PdSnP [P21/c], 119Sn Mössbauer spectrum | r2SCAN meta-GGA | Sn Mössbauer shift δ (w.r.t. CaSnO3 or SnO2) 2.19 mm/s | Mössbauer quadrupole splitting of tin -0.84 mm/s | V_zz at the Sn nucleus 9.79 ×10²¹ V/m² | η of the EFG at Sn 0.50